First-principles data

HSE06 predicts that the tantalum interstitial in alpha-aluminum oxide (charge +2, spin 1/2, about Ci symmetry, nucleus: Al with 6 O at 1.80 to 2.00 Å, 2.91 Å from the atom with the most spin, mean of 2 alike) (remark: this charge is never the stable one) has a net spin within the atom's Voronoi cell of 0.003 electrons, a s-orbital spin population in the atom's PAW sphere of 0.001 electrons and an integrated d spin density inside the atomic PAW sphere of 0.001 electrons.
r2SCAN+rVV10//rev-vdW-DF2 gives the MoSi2(110) surface step SiF2I2(a) → SiFI2(a) + F(a) (tetragonal phase, Mo/Si-terminated) (remark: not checked against measurements) a reaction energy with each species adsorbed separately of -0.25 eV.
optB88-vdW//rev-vdW-DF2 gives dmbd adsorbed on Al/Ru-terminated RuAl(110) (dmbd: 2,3-dimethylbutadiene) (remark: the same calculation in rev-vdW-DF2 missed its lab check on binding energies) a free energy of adsorption with harmonic vibrational contributions at 200 °C and 10 Pa of -0.77 eV, a free energy of adsorption with harmonic vibrational contributions at 300 °C and 10 Pa of -0.48 eV and a free energy of adsorption with harmonic vibrational contributions at 400 °C and 10 Pa of -0.20 eV.
RPBE ΔSCF on r2SCAN+rVV10 geometries gives an S atom (in SH; bonded to H, and to 2 Ti of the surface) of the adsorbed product of the step H2S → SH* + H* (H2S dissociates at a bond to H) on clean (100)-oriented TiN surface (coverage 0.86 per nm²) (remark: not checked against measurements; the product may have lower forms) a XPS chemical shift of S 2p3/2 vs. S bonded to 2 H in H$_2$S(g) (adsorbate-free surface work function added) of -5.76 eV.
rev-vdW-DF2 gives Ni(CH$_2$CHCH$_2$)$_2$_ad on the NiAl(110) facet terminated by both Al and Ni and already bearing CH$_3$CH(CH$_2$)CH$_3$ at a surface density of 2.1 nm⁻² (0.94 nm² cell) a q$_{ads}$ (Bader) of -1.18 e, an adsorption-induced work function change of -0.79 eV and a highest harmonic vibrational frequency of the adsorbate of 3124 cm⁻¹.
DD-RSH-CAM gives a scandium substitutional on boron in cubic boron nitride (BN) (space group No. 216) (remark: less sure for a partly filled d or f shell) a donor level (0/+) above E$_v$ of 0.21 eV and a donor level (0/+) below E$_c$ of 6.33 eV.
HSE06 gives an iridium substitutional on cerium in ceria (cerium dioxide) (space group No. 225) (remark: spin-orbit coupling matters here, and is left out; less sure for a partly filled d or f shell; r2SCAN misplaces the host's 4f levels; the host's gap may be too narrow) a transition level (2+/4+) above E$_v$ of 1.31 eV, a transition level (2+/4+) below E$_c$ of 2.32 eV, an acceptor level (−/0) above E$_v$ of 2.38 eV and an acceptor level (−/0) below E$_c$ of 1.25 eV.
r2SCAN molecular dynamics gives a recoiling Hf atom in HfO2 (monoclinic baddeleyite structure, axes a < b < c, β = 99°, bonded to 7 O, 192-atom cell at 0 K) (remark: this method missed its lab check in oxides) a mean threshold displacement energy for any lasting damage, over 6 random directions of 34.7 eV and a lowest displacement threshold energy (Frenkel pair of any atom, not necessarily the PKA) among 12 directions of 31.1 eV.
r2SCAN + a Boltzmann size-effect model gives tetragonal LaCu$_2$Si$_2$ (lanthanum copper silicide) (space group No. 139) ((111) top surface, current in that plane and perpendicular to [1-10], single crystal with fully diffuse surfaces) (remark: not checked against measurements; its bulk resistivity comes from a calculation that missed its lab check) a film resistivity ρ at t = 5 nm, T = 295 K of 24.3 μΩ-cm, a film resistivity ρ at t = 10 nm, T = 295 K of 18.6 μΩ-cm and a film resistivity ρ at t = 20 nm, T = 295 K of 15.4 μΩ-cm.
BEEF-vdW on rev-vdW-DF2 geometries gives an ordered monolayer of the amine C4H11N (R-NH2 → RNH2*, R = butyl) on clean wz-ZnO(10-10) surface (2.98 molecules per nm², 1 per cell) (remark: not checked against measurements) a grafting energy per molecule from the vapour onto the ungrafted surface (favourable when negative) of -1.38 eV.
RPBE-D3//r2SCAN+rVV10 predicts that MeOH adsorbed on amorphous Si3N4 with 4.3 F and 4.3 NH per nm² (coverage 0.86 per nm², intact) (remark: not checked against measurements; one small patch, and a learned potential made the glass; the surface is metastable, as it has a lower form) has an adsorption energy, defined as E(adsorbate/surface) − E(surface) − E(free adsorbate) of -0.56 eV.
RPBE predicts that a single iron adatom at the B-type step edge, with its triangular microfacet, on copper (111) (remark: the same calculation in r2SCAN+rVV10 missed its lab check on barriers) has a migration barrier on the upper terrace, by hopping of 0.041 eV, an energy barrier for hops parallel to the step, at its lower edge of 0.379 eV, an energy barrier for an adatom at the upper step edge to hop down to the lower terrace of 0.560 eV, an additional step-edge barrier for hopping down, taken as descent saddle energy minus terrace saddle energy of 0.512 eV, a step-descent barrier by exchange, from the upper step edge of 0.119 eV and a Schwoebel barrier for exchange at the step edge (descent saddle less terrace saddle) of 0.070 eV.
G0W0@ωB97X-D3(BJ)//ωB97X-D3(BJ) predicts that gaseous MoO2Cl2(SMe2) (name: dichloro(dimethyl sulfide)dioxomolybdenum) (remark: not checked against measurements) has an E$_B$ of occupied level 13 (numbered from the HOMO, degenerate levels grouped) of 15.0 eV, an E$_B$ of occupied level 14 (numbered from the HOMO, degenerate levels grouped) of 15.2 eV, an E$_B$ of occupied level 15 (numbered from the HOMO, degenerate levels grouped) of 15.8 eV, an E$_B$ of occupied level 16 (numbered from the HOMO, degenerate levels grouped) of 16.5 eV, an E$_B$ of occupied level 17 (numbered from the HOMO, degenerate levels grouped) of 20.9 eV and an E$_B$ of occupied level 18 (numbered from the HOMO, degenerate levels grouped) of 23.9 eV.
PBEsol ΔSCF on r2SCAN geometries predicts that the complex formed by a vacant indium site and a tin substitutional on indium in indium(III) phosphide (InP) (charge -2, atom: P with 3 In at 2.52 to 2.53 Å, 2.2 Å from the defect) (remark: such values missed their lab check, which had only other elements; one k-point can split like atoms by about 0.3 eV) has a ΔE$_B$(P 2p) relative to the perfect crystal of -0.95 eV.
rev-vdW-DF2 gives Cu in place of one N atom in the top plane of the N-terminated ε-TaN(10-11) surface (Cu relaxes off the site) (remark: this method missed its lab check on pure metals; metastable, as the impurity lies lower away from the site) a substitution energy of Cu for N, Cu from solid Cu, N returned to gaseous NH$_3$ minus 3/2 H$_2$ of 2.46 eV and a segregation energy relative to the equivalent site 4.8 Å below the surface (negative if this site is favored) of -4.22 eV.
HSE06 gives an N vacancy with 2 H atoms added near the interface between Al$_2$O$_3$ and GaN(0001) (0.9 Å into the GaN from interface 2, the N face, (000-1), of GaN against Al2O3) (remark: one site in one model) a total spin moment in charge state +3 of 0.00 μ_B.
rev-vdW-DF2 gives the transition state for N diffusion into Si-terminated ZrSi$_2$(021) (axes c < a < b, the most weakly bound atom of an adsorbed layer of 9.8 N atoms/nm² (6 per cell), with the others left on the surface, between its most stable site on the surface and that up to 2.58 Å deep) (remark: the layer reconstructs the surface, and other reconstructions may be lower) a N local-mode frequency, lower of two normal to the migration path, host frozen of 401 cm⁻¹ and a higher frequency of the two N modes orthogonal to the reaction coordinate in a rigid host of 756 cm⁻¹.
r2SCAN-D4//ωB97X-D3(BJ) gives gas-phase ligand exchange between SiHCl(CH$_2$CH$_3$)$_2$ and Zn(C$_2$H$_5$)$_2$ to form SiH(CH$_2$CH$_3$)$_3$ and Zn(C$_2$H$_5$)Cl (remark: not checked against measurements) a ΔH$_{rxn}$ at 298 K of -58.3 kJ/mol.
ωB97M-V/SMD//B3LYP-D4 with no outer waters predicts that [Ga(C$_2$H$_3$O$_2$)$_3$(H$_2$O)$_3$](aq) (octahedral, singlet, ligand bound by 3 carboxyl O; ligand, in any protonation state: acetate) has an E(HOMO) of -10.540 eV, a LUMO energy (may be a diffuse state) of 0.603 eV, a ΔE$_{solv}$ (continuum model) of -100.7 kJ/mol and an electric dipole moment of 3.94 D.
r2SCAN predicts that the carbon interstitial in gallium(III) arsenide (GaAs) (in its lowest form at each charge) (remark: the spin is unsure) has a donor level (0/+) above E$_v$ of 0.25 eV, a pressure derivative of the (+1/0) level position above the valence-band maximum of -6 meV/GPa and a pressure coefficient of E$_C$ − ε(+1/0) of 117 meV/GPa.
rev-vdW-DF2 predicts that the reaction Al(C2H5)2(Cp)* → Al(C2H5)(Cp)* + C2H5* on Al/Cu-terminated η2-CuAl(001) (axes b < c < a) (remark: this method missed its lab check; an adsorbate's ring lies on the surface, and has nearly left its metal) has an E$_a$ from the adsorbed reactant of 0.24 eV.
r2SCAN+rVV10 predicts that the reaction O-H* + O-GaCl2* → (O)2GaCl* + HCl (later ligand exchange; following O-H* + GaCl3 → O-GaCl2* + HCl; the grafted Ga is bonded to one O and one OH of the surface) on amorphous SiO2 with 4.1 OH per nm² (1.45 nm² cell) (remark: not checked against measurements; one patch of a glass that a learned potential made; other bonds change too) has an energy of reaction including desorption of the gaseous product of 1.92 eV, an energy change to the adsorbed products, before desorption of 1.09 eV and an energy of desorption of the volatile reaction product of 0.84 eV.
r2SCAN+rVV10//rev-vdW-DF2 predicts that the reaction Ni(iPr-amd)2* → Ni(CH3CH(CH3)NC(CH2)NCH(CH3)CH3)(iPr-amd)* + H* on Ni/Si-terminated NiSi(111) precovered with 1.3 N(CH3)2 per nm² (1.54 nm² cell, iPr-amd: N,N'-diisopropylacetamidinate) (remark: the same calculation in rev-vdW-DF2 missed its lab check on clean surfaces' barriers; the layer rearranges into a higher form than its reference, and a lower one may exist) has an E$_a$ from the adsorbed reactant of 1.17 eV.
DD-PBE0 on HSE06 geometries predicts that a manganese substitutional on aluminum in aluminum nitride (AlN) (charge -1, spin 5/2, about C3v symmetry, nucleus: Al with 4 N at 1.85 to 1.90 Å, 3.09 Å from the atom with the most spin, mean of 3 alike) has a ²⁷Al C$_Q$ of -2.68 MHz and a net spin within the atom's Voronoi cell of 0.007 electrons.